r²SCAN run on LaPtAuGa2 (#129) finished: DOS at the Fermi level = 0.49 per eV per atom
r²SCAN run on SrMg2Zn2 (#12) finished: DOS at the Fermi level = 0.61 per eV per atom